DFT results

crystal  symmetry  system  functional  computed bandgap energy [eV]
Zr<sub>2</sub>Hf<sub>3</sub>N<sub>5</sub>(1 0 0)  C2/m, no. 12  d<sub>slab</sub> = 9.3 Å  DFT (PBE)  0.0